Simulation summary

We ran r²SCAN+rVV10 on PtIrBr7 (P-1) and found that its ρ_calc is 6.56 g/cm³, its energy above the convex hull of competing phases is 46 meV atom⁻¹ and its cohesive energy is 2.98 eV per atom.
We ran DFT-HSE06 on orthorhombic Si3N4 (#74) and found that its calculated smallest direct gap is 3.41 eV. In experiments on Si3N4 (c (cubic), Fd-3m), the band gap is 4.8 eV.
We ran DFT-PBEsol on Mg15Ni7Al8O15 (P4/mmm) and found that its incompressibility is 158 GPa.
We ran DFT-r2SCAN on tetragonal Nb3Sr4O10 (#139) and found that its magnetic moment is 0.00 Bohr magnetons per atom.
We ran r²SCAN+rVV10 on monoclinic TaHfCuTe5 (#11) and found that its magnetic moment is 0.00 Bohr magnetons per atom.
When CaCoCrVSe6 (Cm) is calculated with DFT-r2SCAN (remark: the magnetic order is undecided), the magnetic moment is 0.43 Bohr magnetons per atom.
We ran DFT-r2SCAN on rhombohedral W2Ta2C3 (#166) and found that its shear modulus is 174 GPa and its Young's modulus is 444 GPa.
We ran r²SCAN+U on tetragonal Cr2GeO6 (#136) and found that its cell volume per atom is 9.4 Å³ per atom.